Simulation summary

PBE gives CdZnO2 (P-4m2) (uniaxial strain ε = -0.75% along [100]) a length of lattice vector c of 4.993 Å, a ρ of 6.025 g/cm^3, an average nearest-neighbor distance of 2.064 Å, a shortest Cd–neighbor distance in the first coordination shell of 2.216 Å, a longest Cd bond length in the first coordination shell of 2.216 Å and an average strain perpendicular to the loading direction of 0.280 %.
PBEsol predicts that Ga5As4Sb (Imm2) (+1.5% biaxial strain in the (010) plane, other dimensions held) (remark: doubtful) has a strain energy of 4.663 meV per atom.
PBEsol gives In2TaVO8 (Amm2) (-2.4% uniaxial strain along [010]) a calculated smallest direct gap of 3.180 eV.
PBEsol gives PbRuO3 (Pm-3m) (on the lattice of BaRuO3) an average nearest-neighbor distance of 2.150 Å and an avg. NN distance at the Pb site (12 neighbors) of 2.808 Å.